Simulation summary

According to r²SCAN, GaAl2Bi3 (Pmn21) has a mean atomic volume of 32 Å³ per atom.

According to Stillinger-Weber (force field), Hg4SSe2Te (Pmm2) has a B0 of 52 GPa.

According to PBEsol, Ba2SnPbO6 (Fm-3m) has a Voigt–Reuss–Hill shear modulus of 79.67 GPa, a Young's modulus (Voigt–Reuss–Hill average) of 198.4 GPa, a maximum zone-centre vibrational frequency of the computational cell of 706.9 cm-1, a Poisson's ratio from the Hill-averaged bulk and shear moduli of 0.245, a polycrystalline longitudinal sound velocity of 5.503 km s⁻¹ and a transverse elastic wave velocity in the polycrystal of 3.196 km s⁻¹.

At the HSE06 level, CsRbCa2Bi2 (P4mm) shows an average electron effective mass of 0.17 m_e.

According to AM05, BaSnS₃ (barium tin sulfide) (C2/m) has an E_form of -1.1 eV/atom.

According to PBEsol, Au₂HgGeS₂Se₂ (C2) has a softest optical mode frequency at q = 0 (negative if unstable) of 30.30 cm-1.

At the LAK level, intermetallic La₃Zn₂ (Immm) (remark: doubtful: it includes the strain energy of another functional's geometry) shows an E_form of -0.2 eV/atom.

At the HSE12s level, intermetallic LaAg₂Al₃ (P6/mmm) shows a softest optical mode frequency at q = 0 (negative if unstable) of 89.28 cm-1.